[r²SCAN+rVV10] layered hexagonal (held flat) AlN with Gd on 8.33% of the cation sites, clamped to the wurtzite phase's (0001) plane at +3% biaxial strain, one quasi-random Al44Gd4N48 cell: mean Bader charge of Al = 2.52 e, mean Bader charge of Gd = 1.84 e, mean Bader charge of N = -2.46 e
[r²SCAN+rVV10] layered hexagonal (held flat) AlN with Gd on 33.3% of the cation sites, clamped to the wurtzite phase's (0001) plane at +3% biaxial strain, one quasi-random Al32Gd16N48 cell: mean Bader charge of Al = 2.48 e, mean Bader charge of Gd = 1.86 e, mean Bader charge of N = -2.27 e
[r²SCAN+rVV10] layered hexagonal AlN doped with 8.33 cat% In, held flat, in-plane lattice fixed to that of wurtzite (0001) at +3% biaxial strain, one Al44In4N48 special quasirandom structure: mean Bader charge of Al = 2.52 e, mean Bader charge of In = 1.66 e, mean Bader charge of N = -2.45 e
[r²SCAN] random zinc-blende Ga0.75Al0.25As alloy: mean Bader charge of Al = 2.10 e, mean Bader charge of Ga = 0.77 e, mean Bader charge of As = -1.11 e